First-principles data

Within r2SCAN+rVV10//rev-vdW-DF2, the dissociation of adsorbed SiHCH3 into adsorbed SiCH3 and H on the Si/Ti-terminated Ti5Si3(0001) surface (remark: the same calculation in rev-vdW-DF2 missed its lab check; run without spin, with rev-vdW-DF2's change with spin added; the program warned about an electronic state; the barrier may be too low, as DFT didn't follow the whole path) is found to have a reaction barrier measured from the adsorbed reactant of 0.35 eV.
Within r2SCAN+rVV10, the band of the bend of NH bonded to two Si (the 3rd highest in wavenumber of 3 such; one mode per cell) at the reacting site after the step N-H* + Si(nPr)Cl3 → N-Si(nPr)Cl2* + HCl on β-Si3N4(0001) with NH2 and NH coverages of 6.0 and 6.0 nm⁻² (lateral cell size 1.5 nm²) (remark: not checked against measurements; the product may have lower forms) is found to have an IR intensity per cell with the field normal to the surface of 3.3 km/mol.
Within r2SCAN ΔSCF on r2SCAN+rVV10 geometries, a surface Zn atom (bonded to 4 O; 1.4 Å below the adsorbate-free surface's top heavy atom) beside intact adsorbed ZnEt2 on hydroxylated wurtzite ZnO(0001), with 5.6 bridging OH per nm² (coverage 0.92 per nm²) (remark: its lab check passed, but had no case like this; the slab has an unscreened polarization field; the slab's own field lowers the top's lines by roughly 0.2 eV against the substrate's; its calibration, in a metal, may not carry over; at best metastable, as a reacted form is lower; a bond of the surface opens) is found to have a Zn 2p3/2 BE (vs. E_vac of the adsorbate-free surface, one-point calibration to experiment) of 1024.54 eV.
Within HSE06 ΔSCF on r2SCAN+rVV10 geometries, a P atom (bonded to 3 Cl) of intact adsorbed PCl3 on hydroxylated monoclinic HfO2(-111), with 2.3 terminal OH and 2.3 bridging OH per nm² (coverage 0.76 per nm²) (remark: its lab check passed, but had no case like this; at best metastable, as a reacted form is lower; less sure, as electrons probably drifted into a level that the hole pulls down) is found to have a P 2p3/2 BE (vs. E_vac of the adsorbate-free surface, one-point calibration to experiment) of 139.10 eV.